Relaxed structures from a DFT study of the aqueous cleavage of the Si-O bond of Si(OH)F2-OSiH3 (a cluster model of SiO2) by acetic acid; 3 further explicit waters

They can include metastable forms and fragments. Learned potentials proposed many of the starting structures.

An intermediate (2 C, 2 F, 14 H, 7 O and 2 Si atoms, singlet), relaxed in B3LYP-D4 in a continuum of water:
27
pbc="F F F"
O 1.836 1.621 0.262
Si 0.555 1.611 -0.747
F 0.766 1.42 -2.349
F 0.499 3.273 -0.909
O -0.969 1.461 -0.132
Si -2.307 2.442 -0.084
O 0.239 -2.5 -0.898
C -0.073 -1.266 -1.132
C -1.332 -1.039 -1.899
O 0.659 -0.35 -0.693
O 2.274 -2.782 0.605
O 1.966 -0.507 2.025
O -0.761 -0.314 2.158
H 2.007 0.818 0.806
H -2.086 3.581 0.838
H -2.618 2.944 -1.442
H -3.421 1.605 0.415
H 1.095 -2.593 -0.311
H -2.136 -0.853 -1.169
H -1.247 -0.154 -2.541
H -1.588 -1.928 -2.487
H 3.106 -2.742 0.106
H 2.266 -1.97 1.177
H 2.387 -0.353 2.885
H 0.988 -0.477 2.187
H -1.183 -1.167 1.973
H -0.921 0.221 1.355

The products' complex (2 C, 2 F, 14 H, 7 O and 2 Si atoms, singlet), relaxed in B3LYP-D4 in a continuum of water:
27
pbc="F F F"
O 1.648 -0.205 1.608
Si 0.731 -1.553 1.296
F -0.408 -1.988 2.374
F 1.85 -2.61 1.969
O 1.548 2.119 0.232
Si 1.576 1.945 -1.411
O -0.527 -0.403 0.524
C -1.27 0.509 0.986
C -1.31 0.89 2.427
O -2.056 1.139 0.194
O 0.724 -2.306 -0.179
O -0.472 -1.678 -2.566
O -2.049 0.443 -2.205
H 2.501 -0.374 2.036
H 1.828 0.531 -1.78
H 0.283 2.381 -1.995
H 2.65 2.804 -1.969
H -2.012 0.812 -0.819
H -0.3 0.889 2.854
H -1.788 1.869 2.548
H -1.904 0.13 2.96
H 1.593 1.295 0.776
H 1.313 -3.073 -0.245
H -0.974 -2.463 -2.831
H -1.459 -0.351 -2.355
H -1.658 1.161 -2.729
H -0.06 -1.913 -1.7

An intermediate (2 C, 2 F, 14 H, 7 O and 2 Si atoms, singlet), relaxed in B3LYP-D4 in a continuum of water:
27
pbc="F F F"
O 0.084 -0.502 -2.387
Si 1.112 -1.412 -1.431
F 0.847 -2.8 -2.359
F 2.716 -1.511 -1.703
O 0.577 -2.078 -0.026
Si -0.075 -3.514 0.461
O -0.557 1.686 0.095
C -1.565 1.907 -0.585
C -2.649 2.846 -0.163
O -1.768 1.317 -1.742
O 1.482 0.178 -0.567
O 0.685 1.949 2.599
O 2.638 0.232 1.745
H 2.005 0.12 0.305
H -0.36 -3.389 1.909
H -1.336 -3.791 -0.269
H 0.879 -4.628 0.241
H -1.038 0.662 -1.965
H -2.882 3.54 -0.985
H -3.56 2.261 0.043
H -2.352 3.398 0.735
H 0.685 0.751 -0.355
H 1.957 0.812 2.175
H 0.114 1.947 1.801
H -0.338 -1.006 -3.101
H 2.587 -0.616 2.212
H 0.114 1.639 3.318
